With RPBE on r²SCAN geometries, we obtain for vanadium substituting for Ni in AlNi (space group Pm-3m, No. 221) (remark: not checked against measurements) a heat of solution of vanadium (references: bulk V and bulk Ni) of 1.58 eV. With r2SCAN, we obtain for an O atom (bonded to 4 In at 2.15 to 2.23 Å) in amorphous InZnO_x (In/Zn = 5/1) (quenched, defect-free, sample ID 3) (remark: such values missed their lab check; a learned potential made the glass) a C_Q(¹⁷O) of -2.76 MHz and an asymmetry η_Q of the quadrupole coupling tensor of 0.27. With harmonic transition-state theory on optB88-vdW//rev-vdW-DF2, we obtain for the decomposition of N2H4* to NH2NH* + H* over Rh(211) in the presence of coadsorbed cyclopentadienyl (Cp) at 1.7 nm⁻² (lateral cell area: 1.78 nm²) (remark: the same calculation in rev-vdW-DF2 missed its lab check on clean surfaces' barriers; the search may have missed a lower arrangement of the layer; any barrier to entering the layer is left out) a log₁₀ of the reaction probability per gas-surface collision at 300 °C, without blocking by the layer of 0.0. With r²SCAN on HSE06 geometries, we obtain for C on O's site next to Ti on Hf's site in HfO2 (space group Pca21) (charge +1, spin 1/2, on the O site with 3 Hf at a mean 2.10 Å, about C1 symmetry, nucleus: O with 3 Hf at 2.04 to 2.12 Å, 2.64 Å from the atom with the most spin) (remark: this charge is never the stable one; the electron may be partly the host's own; in a test radical the isotropic part was over 25% off the all-electron value) an isotropic hyperfine interaction with the oxygen-17 nucleus of -13.1 MHz and an anisotropic part b of the ¹⁷O hyperfine interaction (A∥ = a_iso + 2b) of -4.23 MHz. Calculations on gaseous Sn(OEt) (name: ethoxotin) with G0W0@ωB97X-D3(BJ)//ωB97X-D3(BJ) (remark: not checked against measurements) yield an ionization energy of occupied level 13, counted from the highest, degenerate levels grouped of 23.8 eV and an ionization energy of occupied level 14, counted from the highest, degenerate levels grouped of 29.9 eV. With HSE06 on r²SCAN geometries, we obtain for Li_i at the As-terminated core of the 90° Shockley partial in GaAs (space group F-43m, No. 216) (Burgers vector 1/6⟨112⟩, line along ⟨110⟩, glide plane (111), core structure: glide set, with the double-period reconstruction, one defect per 16.0 Å of line) (remark: not checked against measurements) a most stable charge state at the dislocation core with the Fermi level at mid-gap of -3 e and a stable q (bulk site, E_F − E_V = E_g/2) of 1 e. With harmonic transition-state theory on r²SCAN+rVV10//rev-vdW-DF2, we obtain for the reaction Ir(EtCp)(chd)* → Ir(cyclo[CH2CHCHCHCHCH])(EtCp)* + H* on Ir(211) precovered with 7.7 O per nm² (1.82 nm² cell, chd: 1,3-cyclohexadiene) (remark: the same calculation in rev-vdW-DF2 missed its lab check on clean surfaces' barriers; an adsorbate's ring lies on the surface, and has nearly left its metal; a lower path may have been missed; may be too fast, as any rise to the separated fragments isn't counted) a decadic logarithm of the forward rate coefficient in s⁻¹ at 200 °C of 12.3, a decadic logarithm of the forward rate coefficient in s⁻¹ at 300 °C of 12.4 and a decadic logarithm of the forward rate coefficient in s⁻¹ at 400 °C of 12.5. Calculations on a pair made of interstitial N and interstitial N (N_i–N_i) in alpha-GaN (charge +1, C1 symmetry, local vibrational mode: the 3rd highest of 7, shared by the defect's N and N) with r2SCAN yield a fractional contribution of one of the defect's two nitrogen atoms to the kinetic energy of the mode of 0.46, a fraction of the mode's kinetic energy on an N atom 1.40 Å from the defect N (larger fraction of 2 such atoms) of 0.38, an E_kin(atom)/E_kin(mode) for the other of the two N atoms in the defect of 0.12, a fraction of the mode's kinetic energy on an N atom 1.40 Å from the defect N (smaller fraction of 2 such atoms) of 0.03 and a polar angle θ of the displacement relative to c (one N of the two in the defect) of 64 degrees. With HSE06-D3(BJ)//r²SCAN+rVV10, we obtain for the reaction Zr* + F* + SiBr4(g) → ZrBr* + SiFBr3(g) at the added Zr atom (originally bonded to 6 F) on β-ZrF4(100) with one added ZrF4 unit (A = 1.54 nm² per surface cell) (remark: not checked against measurements) a ΔE of ligand uptake of -0.23 eV. With a mean-field microkinetic model on rev-vdW-DF2 (worse than guessing on published processes), we obtain for thermal ALD of CuAl on Al/Cu-terminated η2-CuAl(001) (axes b < c < a) from [Cu(Me-amd)]2, then Al(CH3)3 (doses: 10 Pa for 2 s then 100 Pa for 10 s, with 5 s purges, Me-amd: N,N'-dimethylacetamidinate) (remark: this model missed its lab check; growth from the precursor alone may be false; the precursor already loosens a ligand as it lands; the model has no sink for the precursor's carbon, so any that stays limits growth; saturation is unsure, as dense layers rebuild the surface; unlimited, CVD-like growth from an endless supply of gas, off the film's composition, with solid C favoured; the co-reactant alone keeps depositing its own metal) a net areal density of Al atoms added per cycle at 400 °C of 4.5 atoms/nm² and a net areal density of Cu atoms added per cycle at 400 °C of 2.1 atoms/nm². Calculations on a surface Ni atom (bonded to 6 Si, and to W of the adsorbate; 1.3 Å below the adsorbate-free surface's top heavy atom) beside intact adsorbed WCl5 on bare NiSi(010), in the setting Pnma, whose b is the shortest axis (coverage 0.89 per nm²) with RPBE ΔSCF on r²SCAN+rVV10 geometries (remark: its lab check passed, but had no case like this; the thin slab distorts; the surface is metastable, as it has a lower form; its calibration, in a metal, may not carry over; at best metastable, as a reacted form is lower) yield a Ni 2p3/2 core-level binding energy (CLBE, Fermi-level reference, aligned to one measured peak) of 853.28 eV. With ωB97X-D3(BJ), we obtain for the transition state of the gas-phase protolysis WHCp2(OH) + H2O → WCp2(OH)2 + H2 (on the singlet potential energy surface) a forming H–H bond length of 0.89 angstrom and a Mayer bond order for the newly forming hydrogen–hydrogen bond of 0.50.